Computed values

In6Ti2O13 (R-3) was studied in r2SCAN meta-GGA, where its crystal density equals 5.67 g/cm3, its E_compound − E_competing phases equals 83 meV/atom and its energy of cohesion equals 5.08 eV/atom.
Within HSE06+D3, Ho2CF2 (P-3m1) is found to have a crystal density of 9.03 g/cm3 and an E_compound − E_competing phases of -97 meV/atom.
Lu2RuCu3Si4 (P-4m2, No. 115) was studied in r2SCAN meta-GGA, where its crystal density equals 8.22 g/cm3, its E_compound − E_competing phases equals 28 meV/atom, its energy of cohesion equals 5.16 eV/atom and its density of states at the Fermi level equals 0.27 per eV per atom.
Sc5AsSe4 (Immm) was studied in r2SCAN meta-GGA, where its crystal density equals 5.01 g/cm3, its E_compound − E_competing phases equals 20 meV/atom, its energy of cohesion equals 5.10 eV/atom and its density of states at the Fermi level equals 0.54 per eV per atom.
Within r2SCAN meta-GGA, PbBeGeO4 (P6_3, No. 173) is found to have a crystal density of 6.17 g/cm3, an E_compound − E_competing phases of 21 meV/atom and an energy of cohesion of 5.13 eV/atom.
LaHfRh (I4/mmm) was studied in r2SCAN meta-GGA, where its crystal density equals 9.65 g/cm3, its E_compound − E_competing phases equals 94 meV/atom and its density of states at the Fermi level equals 0.81 per eV per atom.
Within r2SCAN meta-GGA, TaNbO5 (Pnma, No. 62) is found to have a crystal density of 4.70 g/cm3, an E_compound − E_competing phases of 89 meV/atom and an energy of cohesion of 6.99 eV/atom.
Hg3BeSe4 (I-42m, No. 121) was studied in r2SCAN+rVV10, where its crystal density equals 7.58 g/cm3, its E_compound − E_competing phases equals 38 meV/atom and its energy of cohesion equals 2.49 eV/atom.